Ga3AlP4 (P-43m), Nb on Al's site, an ordered alloy | r²SCAN with HSE06 band edges (remark: less sure for a partly filled d or f shell; a charge may not be stable) | trap level E_t − E_v (+1/+2): 0.24 eV | trap depth E_c − E_t (+1/+2): 2.05 eV | acceptor ionization energy (-1/0): 2.21 eV | trap depth E_c − E_t (-1/0): 0.08 eV
InGaZnO₄ (IGZO) (P2/m), (Si_{Ga} + V_{Ga}) complex, with its cations ordered, net spin 1 μB at charge -1 and 0 μB at charge -2, in a metastable form at charge -1 | HISS (remark: one charge is never the lowest (negative U); this method missed its lab check) | trap level E_t − E_v (-2/-1): 1.91 eV | trap depth E_c − E_t (-2/-1): 2.14 eV
rhombohedral barium titanate, In_{Ti} | HSE06 (remark: the host's gap is unsure; set by a bond between the host's own atoms, which hardly bind the guest; not checked against measurements) | trap level E_t − E_v (-1/+1): 0.64 eV | trap depth E_c − E_t (-1/+1): 3.52 eV
vacancy of In beside an adatom of H in free-standing monolayer InSe | r²SCAN+rVV10+SOC (remark: one charge is never the lowest in HSE06 (negative U); such values missed their lab check) | trap level E_t − E_v (0/+1): -0.10 eV | donor ionization energy (0/+1): 2.14 eV | vacuum-referenced (+1/0) charge transition level: -6.34 eV